Computed values

[DFT-HSE06] Ca2ZrO4 (010) [Pbam], film 14.7 angstroms in thickness: electron affinity χ = 1.14 eV
[DFT-HSE06] Au2AgZn4 (0001) [R-3m], film 6.9 angstroms in thickness (remark: doubtful): work function Φ = 3.99 eV
[r2SCAN+SOC] La2Pt2Ge3 [P2_1/m], K at the La position (KLa) (9-fold site), sublattice concentration 1/8: density of states within about 0.4 eV of the Fermi energy = 0.376 states/eV per atom
[DFT-PBEsol] Ti2V3Fe [R-3m], Mn at the Ti position (Mn_Ti), sublattice concentration 1/8 (remark: doubtful): total magnetic moment per cell = 0.667 μ_B
[WC] SrAg2Zn [R-3m]: density of states within about 0.2 eV of the Fermi energy = 0.440 states/eV per atom, average Fermi velocity = 7.695 10⁵ m/s
[DFT-r2SCAN] NiCu8 [I4/mmm], Li at the Cu position (LiCu) (next to 10 Cu and 2 Ni), sublattice concentration 1/24: substitution energy E_sub = -0.02 eV
[AM05] Na2AgCl3 [I4/mmm]: hole effective mass (harmonic mean over directions) = 0.756 m_e, Voigt–Reuss–Hill shear modulus = 12.44 GPa, E_VRH = 32.53 GPa, c11 = 43.51 GPa, c12 = 23.98 GPa
[SevenNet-l3i5 (machine-learned potential)] ScGaSi2O7 [C2]: Voigt–Reuss–Hill shear modulus = 67.88 GPa, E_VRH = 178.0 GPa, Γ-point frequency of the computational cell's topmost phonon branch = 1092 cm⁻¹, VRH Poisson's ratio = 0.311, longitudinal wave velocity of the polycrystalline aggregate = 8.048 km s⁻¹, transverse sound velocity vt of the polycrystalline aggregate = 4.214 km s⁻¹
[r2SCAN+D3(BJ)] Ti3C2O [C2/m], neutral vacancy on the Ti sublattice (VTi) (site 1 of 2), 36-atom simulation cell, with respect to the elemental phases: defect formation enthalpy ΔHf = 4.92 eV
[PET-MAD-S 1.6 (machine-learned potential)] WC-type VN: Voigt–Reuss–Hill shear modulus = 259.0 GPa, E_VRH = 602.8 GPa, c11 = 626.4 GPa, c12 = 140.7 GPa, c13 = 83.67 GPa, c33 = 832.0 GPa [lab value: VN (Fm-3m): shear modulus = 159 GPa (isotropic average); VN (NaCl type, Fm-3m): Young's modulus = 357 GPa]
[DFT-r2SCAN] braggite PdPt3S4, Se at the S position (SeS), sublattice concentration 1/16: substitution energy E_sub = 0.40 eV
[MS-B86bl] Ti2Nb2In [C2/m] (remark: doubtful: it includes the strain energy of another functional's geometry): formation energy per atom = -0.07 eV/atom
[DFT-r2SCAN] MgScTiS4 [Imma], Co substituting for Ti, 1 in 4: substitution energy E_sub = 3.02 eV
[MS-PBEl] WAlN2 (11-20) [P3m1], film 6.0 angstroms in thickness: valence band maximum below the vacuum level = 3.64 eV
[DFT-PBEsol] SrRuCoO6 [P312], neutral Ru self-interstitial (Ru_i), 27-atom simulation cell: total magnetic moment per cell = 3.001 μ_B, largest single-site spin moment (m_max) = 1.190 μ_B
[PET-OMat-S (machine-learned potential)] LuSeO3F (010) [P2_1/m], film 13.8 angstroms in thickness: surface energy σ = 0.42 J/m2